Simulation summary

## monoclinic HfPt4Te10 (space group C2/m), at 3 GPa
r2SCAN+D3(BJ) results
volume: 24.9 Å³ per atom

## orthorhombic Cs2Na2NiPdSe4 (space group Pmm2)
DFT (PBEsol) results
volume: 27.5 Å³ per atom

## monoclinic Re4S2Te3Se3 (space group Pm)
r2SCAN meta-GGA results
density of states within about 0.4 eV of the Fermi energy: 0.286 states/eV per atom

## hexagonal LaSH (space group P-6m2)
TASK results
average electron effective mass: 0.45 m_0